Computed values

When tetragonal tantalum(IV) oxide (#88) is calculated with r2SCAN with spin–orbit coupling (remark: The undoped crystal's own electrons and holes change the coefficient by 10 μV/K or more up to 10¹⁸ per cm³ at 300 K, up to 10²⁰ at 600 K and up to 10²⁰ at 900 K, and the second set's often at heavier doping and lower temperature too. Those values, of which some even have their sign reversed, hang on the gap, and on giving electrons and holes the same relaxation time. r2SCAN usually makes a gap too narrow. HSE06 gives these bands a gap of 1.07 eV), the thermopower S (undoped, T = 300 K) is -456 μV K⁻¹, the thermopower S (undoped, T = 600 K) is -293 μV K⁻¹ and the thermopower S (undoped, T = 900 K) is -241 μV K⁻¹. We ran HSE06 with spin–orbit coupling on orthorhombic YSeS (#71) and found that its intrinsic Seebeck coefficient along the a axis at 600 K is 1096 μV K⁻¹, its intrinsic Seebeck coefficient along the a axis at 900 K is 822 μV K⁻¹, its b-axis Seebeck coefficient αb (undoped, T = 600 K) is -1066 μV K⁻¹, its b-axis Seebeck coefficient αb (undoped, T = 900 K) is -761 μV K⁻¹, its c-axis Seebeck coefficient αc (undoped, T = 600 K) is 510 μV K⁻¹ and its c-axis Seebeck coefficient αc (undoped, T = 900 K) is 646 μV K⁻¹.